Simulation summary

rev-vdW-DF2 predicts that the surface reaction Mo(cyclo[CCHCHCHCHCH])_ads → Mo_ads + cyclo[CCHCHCHCHCH]_ads on Mo(110) has a breaking Mo-C bond distance at the TS of 2.63 angstrom, an abs(ν$_{imag}$) at the TS, rigid slab of 4 cm^-1, a net charge on the adsorbate at the saddle point (Bader partitioning) of -1.04 e and an E$_{ZPE}$(TS) − E$_{ZPE}$(IS) of -0.01 eV.